At the DFT (r2SCAN) level, volume diffusion of Mo in BCC W (remark: this method missed its lab check) shows an energy of substitutional Mo above the most favourable Mo configuration there of 0.00 eV and a relative energy of the substitutional Mo–vacancy pair on W sites, referenced to the most stable Mo state there of 3.53 eV.
According to DFT (r2SCAN), molybdenum diffusion in the Cu lattice (remark: this method missed its lab check) has an energy of substitutional Mo above the most favourable Mo configuration there of 0.00 eV and a relative energy of the substitutional Mo–vacancy pair on Cu sites, referenced to the most stable Mo state there of 1.12 eV.